Computed values

Formula & Space group & Functional & Result \\
\hline
orthorhombic dicalcium germanide & - & r²SCAN & net spin moment 0.00 μB/atom \\
GdVWO6 & P312 & r²SCAN & ρ_calc 7.17 g/cm³; energy relative to competing phases 34 meV per atom; cohesion energy 6.60 eV per atom \\